Computed values

According to hybrid DFT (HSE06), NpBaO4 (No. 57) has an E_f of -3.12 eV atom⁻¹. At the DFT (r2SCAN) level, the (110) surface plane of Ga3Cu2Hf2 (No. 139) (remark: on (110), with the saddle 0.52 eV below the gas) shows an Ea(H2O(g) dissociative adsorption, r2SCAN) of 0.00 eV. According to DFT (r2SCAN), PdPt2Si (No. 62) has a shear modulus of elasticity of 43 GPa and an elastic modulus of 120 GPa. According to r2SCAN+rVV10, AgHoTe2 (No. 113) has a bulk modulus of 49 GPa. At the DFT (r2SCAN) level, the (001) surface plane of Al3Fe4 (No. 139) (remark: on (001), next to Al, at a higher saddle than the lowest, with the bond at 1.21 Å) shows a r2SCAN transition-state energy for N2 dissociation of 1.166 eV. At the r2SCAN+rVV10 level, Ga4GeAs2Se (No. 121) shows a calculated density of 5.24 g/cm^3, an E_compound − E_competing phases of 0 meV/atom and a cohesion energy of 3.51 eV atom⁻¹. According to DFT (r2SCAN), YNi3P2 (Pmmn) has a shear modulus of elasticity of 83 GPa and an elastic modulus of 214 GPa. According to r2SCAN+rVV10, Ba8Ag7SnTe8F8 (F222) (remark: the magnetic order is undecided) has a maximum local moment m_max of 0.14 Bohr magnetons and a magnetic polarization J of 0.00 T.